Calculations on Al(acac)3 in the solid state (P21/c molecular crystal with 12 formula units in the primitive unit cell) with rev-vdW-DF2 yield an average length of the Al–O bonds of 1.898 Å, a shortest intermolecular O···H distance of 2.30 Å, a shortest intermolecular C···C distance of 3.32 Å, a shortest intermolecular C···H distance of 2.76 Å and a shortest intermolecular Al···C distance of 4.30 Å.